(100) Pb₂AuI₇ surface [P1̄], 8.6 Å film; HSE06; surface energy γ 0.04 J m-2
(110) RuIr₅ surface [P4/mmm], 3.8 Å film; LDA (remark: doubtful: it includes the strain energy of another functional's geometry); surface energy γ 3.85 J m-2
(010) In₅NP₂As₂ surface [Cm], 8.2 Å film; SevenNet-l3i5 (machine-learned potential); surface energy γ 0.48 J m-2
Sc2ZrPd3 [P4/mmm], (110) surface, 6.8 Å film; optB88-vdW (remark: doubtful: it includes the strain energy of another functional's geometry); surface energy γ 1.52 J m-2
Nb3V3Pt2 [R32], (10-10) surface, 10.1 Å film; vdW-DF (remark: doubtful: it includes the strain energy of another functional's geometry); surface energy γ 2.45 J m-2
(100) Hg₅S₂Te₃ surface [I4̄m2], 8.9 Å film; rMS-RPBEl (remark: doubtful: it includes the strain energy of another functional's geometry); surface energy γ 0.01 J m-2
(100) Hf₂CuGe₂ surface [C2/m], 8.9 Å film; LDA (remark: doubtful: it includes the strain energy of another functional's geometry); surface energy γ 2.12 J m-2
(100) Zr₂AgAl₂ surface [P4/mbm], 13.2 Å film; r2SCAN; surface energy γ 1.88 J m-2
(101̄0) TiNi₃Zn₂ surface [P3̄m1], 3.5 Å film; MACE-MPA-0 (machine-learned potential); surface energy γ 1.70 J m-2
(112̄0) Zn₄SSe₃ surface [P3m1], 9.8 Å film; PBEsol; surface energy γ 0.37 J m-2
(001) LaZrCu surface [Cmcm], 7.4 Å film; BLYP (remark: doubtful: it includes the strain energy of another functional's geometry); surface energy γ 1.00 J m-2
(001) SrIr₄Ga₂Ge₄ surface [I4̄2m], 4.5 Å film; HSE06 (remark: doubtful: it includes the strain energy of another functional's geometry); surface energy γ 1.76 J m-2
(100) In₂AlSb₃ surface [Pmmn], 5.0 Å film; SOGGA; surface energy γ 0.39 J m-2
(112̄0) MgPb₄S₂Se₃ surface [R3m], 4.2 Å film; r2SCAN (remark: doubtful: the cells may differ in a second way, such as a distortion that only some of them made, so their differences needn't come from the stated change); surface energy γ 0.20 J m-2
(100) InSnBi surface [I4mm], 7.2 Å film; SOGGA (remark: doubtful: it includes the strain energy of another functional's geometry); surface energy γ 0.46 J m-2
(100) BaTiPt surface [P4/nmm], 11.3 Å film; r²SCAN+SOC (remark: doubtful: it includes the strain energy of another functional's geometry); surface energy γ 1.03 J m-2
(001) NbPtGe surface [Pnma], 7.5 Å film; HSE06 (remark: doubtful: it includes the strain energy of another functional's geometry); surface energy γ 2.01 J m-2
(110) Tl₄InBr₅ surface [I4/m], 7.3 Å film; SCAN+rVV10 (remark: doubtful: it includes the strain energy of another functional's geometry); surface energy γ 0.19 J m-2
(112̄0) AlTiSiN surface [P6₃mc], 7.1 Å film; MACE-MPA-0 (machine-learned potential) (remark: doubtful: the cells may differ in a second way, such as a distortion that only some of them made, so their differences needn't come from the stated change); surface energy γ 0.94 J m-2
(100) CoAl₃ surface [P4₂/mnm], 9.3 Å film; HSE06 (remark: doubtful: it includes the strain energy of another functional's geometry); surface energy γ 2.11 J m-2
(112̄0) NaCd₄P₃ surface [R3̄m], 4.3 Å film; TM (remark: doubtful: it includes the strain energy of another functional's geometry); surface energy γ 0.63 J m-2
MgCu2GeSe4 [I-42m], (100) surface, 14.3 Å film; PBEsol; surface energy γ 0.77 J m-2
In4AsSb3 [C2/m], (010) surface, 10.4 Å film; LDA (remark: doubtful: it includes the strain energy of another functional's geometry); surface energy γ 0.60 J m-2
(010) Sc₅MoN₆ surface [C2/m], 9.3 Å film; PET-OMat-S (machine-learned potential); surface energy γ 2.12 J m-2